DFT results

| Compound | Symmetry | System | Method | Remark | Result |
|---|---|---|---|---|---|
| monoclinic Ga3ZnLa | P2_1/m | - | r2SCAN meta-GGA | - | formation energy -0.47 eV/atom |
| cubic ZnMnIn2F6 | Fm-3m | Al(Zn) defect, sublattice concentration 1/4 | r²SCAN+rVV10 | doubtful: the moment doesn't fit the electron count, so bands are partly filled on this k-mesh | net spin moment of the cell 19.89 μB; largest spin moment on one atom 4.406 μB |
| SrAc2S2H4 | I4/mmm | - | GGA-PBEsol | - | mean electron effective mass 0.76 m_e |
| tetragonal Fe4VTi3 | P4/mmm | - | GGA-PBEsol | - | lowest optical phonon at the zone centre (negative if imaginary) 94.15 cm⁻¹ |